{"compound": "Pb2ZrSnO6", "space_group": "No. 107", "method": "PBE", "volume [Å³/atom]": 14.6}
{"compound": "MgZnO2", "space_group": "C2/m", "method": "PBEsol", "lattice parameter a [Å]": 9.951, "unit-cell edge length b [Å]": 3.002, "cell length c [Å]": 5.183, "ρ [g/cc]": 5.301, "average nearest-neighbor distance ⟨d_NN⟩ [Å]": 2.108, "lattice angle β of the conventional cell [degrees]": 99.99}
{"compound": "Cd5Hg3Te8", "space_group": "Pm", "system": "+3% biaxial strain in the (010) plane", "method": "Stillinger-Weber (force field)", "energy relative to the unstrained structure [meV/atom]": 13.19, "mean in-plane normal stress in the tension-positive convention [GPa]": 2.036}
{"compound": "GaAl11", "space_group": "No. 38", "method": "PBEsol", "lattice parameter a [Å]": 9.373, "unit-cell edge length b [Å]": 2.849, "cell length c [Å]": 14.66, "ρ [g/cc]": 3.108, "average nearest-neighbor distance ⟨d_NN⟩ [Å]": 2.824, "minimum first-shell distance around Al [Å]": 2.815}
{"compound": "vanadium trialuminide", "space_group": "No. 139", "system": "fixed TaAl3 cell", "method": "PBEsol", "average nearest-neighbor distance ⟨d_NN⟩ [Å]": 2.711, "average V-site bond length (12 nearest neighbors) [Å]": 2.813}
{"compound": "Li3Hg", "space_group": "No. 221", "system": "fixed Ag3Hg cell", "method": "PBEsol", "elastic stiffness coefficient c44 [GPa]": 20.70, "ν_VRH": 0.272, "longitudinal wave velocity of the polycrystalline aggregate [km/s]": 2.804, "polycrystalline shear wave velocity [km/s]": 1.570, "Debye temperature (elastic) [K]": 200.0}
{"compound": "SmPd2Zn2", "space_group": "I4/mmm", "method": "PBE", "magnetization M [μB/atom]": 1.21}
{"compound": "Zr3Al3C5", "space_group": "No. 194", "method": "MS2", "density of electronic states g(E) within roughly 0.4 eV on either side of the Fermi level [states/eV per atom]": 0.087}